DFT results

Q: What does HSE06 give for LiAg2Si (Fm-3m) (on the lattice of LiCu2Si)?
A: The electronic density of states near the Fermi level (within about 0.2 eV) is 0.168 states/eV per atom and the avg. Fermi velocity vF is 14.44 10⁵ m/s.

Q: What does mBEEF give for TaZrTi2N4 (Pmm2)?
A: The electronic density of states near the Fermi level (within about 0.2 eV) is 0.425 states/eV per atom.

Task: estimate the r²SCAN+D3(BJ) result for La3In2Ga (P-3m1) (uniaxial strain ε = -0.75% along [11-20]).
Answer: electronic density of states near the Fermi level (within about 0.2 eV) 0.484 states/eV per atom, strain energy per atom 0.299 meV atom⁻¹ and uniaxial stress (tension positive) -0.440 GPa

Task: estimate the LDA result for Au3Li (Pm-3m) (cell parameters taken from Au3Cu).
Answer: electronic density of states near the Fermi level (within about 0.2 eV) 0.322 states/eV per atom and avg. Fermi velocity vF 7.332 10⁵ m/s